Calculated properties

transition-state theory on rev-vdW-DF2//r2SCAN+rVV10 run on amorphous SiO2 with 4.1 OH per nm², reaction Mo(CO)6 → Mo(CO)5* + CO at a full inhibitor layer of CF3COOH (bound by CF3COOH + OH* → C2O2F3* + H2O; 3.4 per nm²), less one molecule per cell,, 1.45 nm² cell, gas at 10 Pa (remark: not checked against measurements; one patch of a glass that a learned potential made; the slab has a lower form; with estimated vibrations) finished: Ea(from adsorbed state, 250 °C) in the Arrhenius rate law = 1.46 eV, log10 of the first-order rate constant for reaction of the adsorbed species, in s⁻¹, at 250 °C = -1.8, log10(k_−1/s⁻¹) for the reverse step at 250 °C = 8.3, Ea for desorption of the gaseous product (Arrhenius, 250 °C) = 0.09 eV, log10 k_des (k_des in s⁻¹) for the gaseous product at 250 °C = 12.6, log10 of the reactive uptake coefficient at 250 °C = -14.5